Calculated properties

Formula  Case  Method  Remark  Result
interstitial O in loosely packed, low-density amorphous InGaZnO<sub>4</sub> (5.24 g/cm³)  at a site where it rests at charge 0 as a peroxide ion, with O bonded to Ga at 1.91 Å, Ga at 1.95 Å, and O bonded to In at 2.17 Å  DFT-r2SCAN  a learned potential made the glass; not checked against measurements, and a related check on crystals missed; the RPA puts such levels lower in energy; one site in one model  trap depth E<sub>c</sub> − E<sub>t</sub> (0/2-) 0.84 eV
Cr_B in free-standing monolayer h-BN  -  r2SCAN+rVV10  the conduction band edge is a weakly bound state; such values missed their lab check  trap depth E<sub>c</sub> − E<sub>t</sub> (+/0) 5.48 eV; trap depth E<sub>c</sub> − E<sub>t</sub> (0/-) 0.66 eV
holes self-trapped as a peroxide in the +2 charge state in amorphous indium zinc oxide (In:Zn atomic ratio 2:1)  located within a few Å of an O atom contributing to the VBM, whose bonds were originally 1.88 and 1.90 Å to Zn and 2.05 Å to In  HSE06 (relaxed in HSE06)  a learned potential made the glass; not checked against measurements, and a related check on crystals missed; one site in one model  trap depth E<sub>c</sub> − E<sub>t</sub> (2+/0) 1.06 eV; trap level E<sub>t</sub> − E<sub>v</sub> (2+/0) 0.93 eV
one N atom replacing one O atom in amorphous In-Ga oxide (In:Ga atomic ratio 1:2)  O site originally coordinated by Ga (1.84 Å) and two In (2.11 and 2.19 Å)  HISS  a learned potential made the glass; not checked against measurements, and a related check on crystals missed; one site in one model; includes a lasting rearrangement of the glass  trap depth E<sub>c</sub> − E<sub>t</sub> (+/-) 1.28 eV; trap level E<sub>t</sub> − E<sub>v</sub> (+/-) 2.72 eV